We ran HSE06 on Y2Zn6Mg (P-3m1) and found that its theoretical band gap is 0.0 eV.
We ran GGA-PBEsol on Cs2Ga2BrCl5 (P1) and found that its volume is 34 Å³ per atom.
We ran MS1 on Pd2Au (Immm) (remark: doubtful: it includes the strain energy of another functional's geometry) and found that its energy relative to the I4/mmm structure is -4.21 meV/atom.
When the Ag-In compound Ag2In (R3m) is calculated with PET-OMAD-S (machine-learned potential), the formation energy is 0.0 eV per atom.
When InAl3Ga3P4Sb3 (Cm) (-1.5% biaxial strain in the (001) plane) is calculated with HSE06, the theoretical band gap is 0.9 eV.
We ran r2SCAN+D3(BJ)-ATM on RbSc2Cl7 (Cmmm) and found that its lowest optical phonon at the zone centre (negative if imaginary) is 46.36 cm⁻¹, its mean electronic relative permittivity is 3.470 and its long-wavelength refractive index (mean over directions) is 1.863.
We ran r²SCAN on TaSi4C5 (P3m1) and found that its volume is 11 Å³ per atom.
We ran PBEsol0 on the indium iron fluoride InFeF6 (P-1) (ε_[11-20] = -0.5%, uniaxial) and found that its magnetic moment is 0.0 μB per atom.
When GaSiP (R3m) is calculated with GGA-PBEsol, the volume is 20 Å³ per atom.
When Cd4ZnS3Se2 (Imm2) is calculated with r²SCAN, the formation energy is -0.8 eV per atom.
We ran SevenNet-0 (machine-learned potential) on Ti2MoZn3 (P4/mmm) and found that its volume is 15 Å³ per atom.
We ran r²SCAN on the Sr-Mg-Ag-Ga compound SrMgAg2Ga2 (P-3m1) and found that its density is 5.893 g/cm³, its mean distance to the nearest neighbour is 2.803 Å, its lattice constant a is 4.527 Å, its lattice constant c is 7.416 Å and its mean distance from the Ag site to its 7 nearest neighbours is 2.773 Å.
When the Rh-Cd-Cu compound Rh2CdCu3 (Cmmm) is calculated with GGA-PBEsol, the lowest optical phonon at the zone centre (negative if imaginary) is 112.7 cm⁻¹.
We ran HSE06 on the thallium palladium fluoride TlPdF3 (Pm-3m) and found that its density of states within about 0.4 eV of the Fermi level is 0.232 states/eV per atom.
We ran r2SCAN+SOC on the Pt-Au compound PtAu3 (Pm-3m) (same cell size and shape as PtPd3) and found that its density of states within about 0.2 eV of the Fermi level is 0.395 states/eV per atom and its mean Fermi velocity is 7.929 10⁵ m/s.
We ran rev-vdW-DF2 on SrRh2As2 (I4/mmm) (remark: without LO-TO splitting) and found that its highest zone-center phonon is 237 cm⁻¹.